Computed values

V_O filled by two H in amorphous In-Ga-Zn-O, In:Ga:Zn = 1:4:1; HISS (remark: a learned potential made the glass; not checked against measurements); standard deviation over sites of the Fermi level at which charge states +2 and 0 have equal formation energy 0.35 eV; σ[ε(+2/0)] over sites, any downhill hops included for each charge state 0.26 eV
gas-phase reaction MoHCp(CO)3 → MoHCp(CO)2 + CO; RPBE//PBE0-D3(BJ) (remark: the same calculation in ωB97M-V missed its lab check; a ground state's spin is unsure); reaction enthalpy Δ_rH at T = 298 K 198.6 kJ/mol
diamond cubic silicon (space group Fd-3m, cubic), Au–H complex (Au_Si–H_i), charge +1, spin 1/2, about C1 symmetry, nucleus: Au with 1 H at 1.73 Å and 4 Si at 2.36 to 2.60 Å, part of the defect, 2.49 Å from the atom with the most spin; hybrid DFT (HSE06) (remark: transition-metal guests' couplings missed their lab check; rough, as it's sensitive to the k-mesh); isotropic part of the ¹⁹⁷Au hyperfine tensor -31.5 MHz; b(¹⁹⁷Au) (A_∥ = A_iso + 2b) 18.1 MHz
substitutional chlorine impurity (Cl_O) in low-density (4.75 g cm⁻³) amorphous InGaZnO4, O site coordinated by one Ga (1.88 Å), two In (2.10, 2.22 Å) and one Zn (2.48 Å) in the pristine host; hybrid DFT (HSE06) (remark: a learned potential made the glass; not checked against measurements; one site in one model; may include the glass's own relaxation; includes a lasting rearrangement of the glass); trap depth E_c − E_t (+/−) -0.01 eV
amorphous Ta2O5 surface with an OH density of 4.7 nm⁻², reaction O-H* + MoO2Cl2 → O-MoO2Cl* + HCl at a full inhibitor layer of (dimethylamino)trimethylsilane (bound by SiMe3(NMe2) + H* → SiC3H9* + C2H7N; 3.9 per nm²), less one molecule per cell,, in-plane cell area 1.27 nm²; r²SCAN+rVV10 (remark: one patch of a glass that a learned potential made; the slab has a lower form); H–Cl distance between the reacting atoms in the transition state 1.45 Å; Mo–O distance between the reacting atoms in the transition state 1.92 Å; O–H distance between the reacting atoms in the transition state 1.34 Å; Mo–Cl distance between the reacting atoms in the transition state 2.93 Å
amorphous Al2O3 surface with an OH density of 7.2 nm⁻², bis(ethylcyclopentadienyl)ruthenium adsorbed on a full inhibitor layer of aniline (bound by aniline + OH* → C6H6N* + H2O; 4.5 per nm²), less one molecule per cell,, 1.11 nm² surface unit cell, gas-phase pressure of 10 Pa; transition-state theory on rev-vdW-DF2//r²SCAN+rVV10 (remark: not checked against measurements; crowded by its periodic images; one patch of a glass that a learned potential made; the slab has a lower form; with estimated vibrations); log10(equilibrium coverage) of the molecularly adsorbed species at 250 °C, as a fraction of sites and with reactions neglected -8.8
OH/NH-terminated β-Si3N4(0001) with 6.0 OH nm⁻² and 6.0 NH nm⁻², surface O atom (bonded to Si, and to Hf of the adsorbate; level with the adsorbate-free surface's top heavy atom) beside the adsorbed product of the step O-H* + HfCl4 → O-HfCl3* + HCl, surface coverage 0.67 nm⁻²; PBEsol ΔSCF on r²SCAN+rVV10 geometries (remark: its lab check passed, but had no case like this; the surface is metastable, as it has a lower form; the product may have lower forms); O 1s binding energy (referenced to the vacuum level of the adsorbate-free surface, calibrated to one measured line) 537.43 eV
TiN (100) surface, no adsorbates, etch step *Ti + *NH2 + HBr(g) → *Ti-Br + NH3(g) (HBr turning NH2 into NH3; once the site has reacted with 2 HBr), 1.16 nm² slab cell; RPBE//r²SCAN+rVV10 (remark: not checked against measurements); E_rxn, isolated reactants to isolated products -1.23 eV; reaction energy ΔE = E(separated products) − E(separated reactants), best site found -1.31 eV; reaction energy before product desorption, relative to the separated reactants -1.60 eV; reaction energy of the product desorption step 0.37 eV